{"formula": "amorphous Si3N4 with surface densities of 4.3 NH2 and 4.3 NH per nm²", "case": "reaction N-H* + Hf(MeCp)2Me(OMe) → N-Hf(MeCp)2Me* + MeOH (Hf(MeCp)2Me(OMe) = methoxo(methyl)bis(methylcyclopentadienyl)hafnium) at a full inhibitor layer of butanal (bound by butanal → C4H8O*; 0.9 per nm²), 1.16 nm² supercell, gas pressure 10 Pa", "xc": "transition-state theory on ωB97M-V//r2SCAN+rVV10", "remark": "not checked against measurements; its edge-sharing tetrahedra may be unusually reactive; one patch of a glass that a learned potential made; the slab has a lower form; with estimated vibrations", "log10 of the site-normalized net reaction rate in s⁻¹ at 150 °C, with competing channels neglected": -4.2, "log10 of the site-normalized net reaction rate in s⁻¹ at 250 °C, with competing channels neglected": -4.2, "log10 of the site-normalized net reaction rate in s⁻¹ at 350 °C, with competing channels neglected": -4.2}
{"formula": "amorphous SiO2 with 4.1 OH per nm²", "case": "band of the torsion of OH bonded to Si (the lower in wavenumber of 2 such; one mode per cell) at the reacting site after the step O-H* + SiMe3(NMe2) → O-SiMe2(NMe2)* + CH4, 1.5 nm² cell", "xc": "rev-vdW-DF2", "remark": "such values missed their lab check in r2SCAN+rVV10; one small patch, and a learned potential made the glass; the product may have lower forms", "band position (harmonic approximation) [cm-1]": 789}